Calculated properties

Formula, Space group, Theory, Magnetization M [μ_B/atom]
Cs3CoF6, "Fm-3m, #225", r²SCAN, 0.00